Computed values

NdZn2Al2 (space group I4/mmm) by isotropic Eliashberg theory in r2SCAN -> T_c (isotropic Migdal–Eliashberg) 0.0 K
Sc2SnS4 (space group Fd-3m), start: r²SCAN, carriers: holes by G₀W₀@r2SCAN -> m_h* (G0W0, lightest direction) 0.79 m0, m_h* (G0W0, heaviest direction) 0.79 m0, assured hole density-of-states effective mass (G0W0) 4.92 m0, hole Fermi-surface complexity factor from one-shot GW 15.4, assured hole complexity factor (G0W0) 15.4
(NH4)2K10LiZn6RhF28 (space group P1) by r2SCAN+rVV10 -> ΔH_f -2.42 eV atom⁻¹
TaOBr3 (space group C2/m) by r2SCAN, of the electrons alone, at long wavelengths -> birefringence Δn 0.167, refractive index 2.027